DFT results

the Boltzmann equation for a metal (on r2SCAN's electron-phonon coupling, with PBEsol's spin-orbit correction) gives tetragonal TiGeSb [No. 129] an electron mean free path λ at 300 K (r2SCAN, with any SOC correction) of 7.2 nm, a r2SCAN electron-phonon resistivity at 300 K, SOC-corrected where applicable of 26.63 μΩ-cm, a ρ(300 K) for 8 nm × 8 nm wire (r2SCAN, SOC-corrected where applicable) of 39.1 μΩ-cm, a r2SCAN Drude scattering time τ of electrons at 300 K, including any SOC correction of 11.7 fs, an electrical resistivity anisotropy ratio (max/min) of 3.74 and a phonon-limited resistivity along the most conductive direction at 300 K of 20.13 μΩ-cm.
the Boltzmann equation for a metal (on r2SCAN's electron-phonon coupling, with PBEsol's spin-orbit correction) gives tetragonal HfZr₄N₅ [No. 87] an electron mean free path λ at 300 K (r2SCAN, with any SOC correction) of 4.6 nm, a r2SCAN electron-phonon resistivity at 300 K, SOC-corrected where applicable of 17.38 μΩ-cm, a ρ(300 K) for 8 nm × 8 nm wire (r2SCAN, SOC-corrected where applicable) of 21.7 μΩ-cm, a r2SCAN Drude scattering time τ of electrons at 300 K, including any SOC correction of 4.5 fs, an electrical resistivity anisotropy ratio (max/min) of 1.19 and a phonon-limited resistivity along the most conductive direction at 300 K of 15.52 μΩ-cm.
phonons alone in r2SCAN, at 300 K gives rhombohedral Sc₂InS [No. 166] an electron mean free path λ at 300 K (r2SCAN, with any SOC correction) of 6.4 nm and a r2SCAN electron-phonon resistivity at 300 K, SOC-corrected where applicable of 28.35 μΩ-cm.
phonons alone in r2SCAN, at 300 K predicts that β-zirconium monosilicide [No. 63] has an electron mean free path λ at 300 K (r2SCAN, with any SOC correction) of 18.6 nm and a r2SCAN electron-phonon resistivity at 300 K, SOC-corrected where applicable of 13.42 μΩ-cm.
phonons alone in r2SCAN, at 300 K gives orthorhombic CaPdIn₄ [No. 63] an electron mean free path λ at 300 K (r2SCAN, with any SOC correction) of 10.6 nm and a r2SCAN electron-phonon resistivity at 300 K, SOC-corrected where applicable of 15.88 μΩ-cm.
phonons alone in r2SCAN, at 300 K predicts that hexagonal Ti₃GeN₂ [No. 194] has an electron mean free path λ at 300 K (r2SCAN, with any SOC correction) of 3.8 nm and a r2SCAN electron-phonon resistivity at 300 K, SOC-corrected where applicable of 42.43 μΩ-cm.
phonons alone in r2SCAN, at 300 K predicts that monoclinic Ba₄AsSBr₂ [No. 10] has an electron mean free path λ at 300 K (r2SCAN, with any SOC correction) of 10.0 nm and an intrinsic (phonon-limited) resistivity ρ at 300 K of 37.65 μΩ-cm.
the Boltzmann equation for a metal (on r2SCAN's electron-phonon coupling, with PBEsol's spin-orbit correction) gives rhombohedral Hf₃Zr₉O₄ [No. 155] an electron mean free path λ at 300 K (r2SCAN, with any SOC correction) of 4.4 nm, an intrinsic (phonon-limited) resistivity ρ at 300 K of 106.23 μΩ-cm, a ρ(300 K) for 8 nm × 8 nm wire (r2SCAN, SOC-corrected where applicable) of 83.7 μΩ-cm, a r2SCAN Drude scattering time τ of electrons at 300 K, including any SOC correction of 18.2 fs, a resistivity along the most resistive direction divided by that along the least resistive (r²SCAN, any spin-orbit correction included) of 2.36 and a phonon-limited resistivity at 300 K along the most conductive direction (r2SCAN, with any spin-orbit correction) of 65.43 μΩ-cm.